Simulation summary

Formula  Symmetry  Theory  Result
Na4IrO4  #47  r²SCAN  net magnetic moment 0.0 μB/atom
ScMgAg  #107  r²SCAN  volume 21 Å³/atom
Th2Ru3Ir3B4  #65  r²SCAN  formation energy -0.7 eV/atom
zinc aluminum telluride (ZnAl2Te4)  #227  HSE06+D3  net magnetic moment 0.0 μB/atom